Computed values

| Formula | Symmetry | System | Theory | Volume [Å3/atom] |
|---|---|---|---|---|
| monoclinic ordered CdSiP0.5Sb0.5As | C2, no. 5 | - | DFT-PBEsol | 24.3 |
| monoclinic ordered Ga0.5Al0.5As0.75Sb0.25 | C2, no. 5 | under biaxial strain of -3% in the (001) plane | PET-OMAD-S+D3(BJ) (machine-learned potential) | 22.7 |
| triclinic ordered ZnGePSb0.5As0.5 | P1, no. 1 | - | CAM-B3LYP | 22.7 |
| cubic yttrium tin antimonide YSn3Sb4 | Pm-3m, no. 221 | - | DFT-PBEsol | 28.9 |